* PbSn3Se4 [P21/m]: strained cells' stresses (r²SCAN+rVV10) longitudinal elastic constant supplied to AMSET 55 GPa
* Cu₇NaSe₈Ti₂ [P4̄m2], temperature: 300, bands: hse06, carriers: electrons, doping: 19: perturbation theory (r²SCAN) electronic dielectric constant supplied to AMSET 7.8
* C₂₉H₄ [P1̄]: DFT-r2SCAN mean atomic volume 9 Å³ per atom
* AgBa₂LaO₁₂Ti₄ [Amm2]: r²SCANh magnetic moment per atom 0.0 Bohr magnetons per atom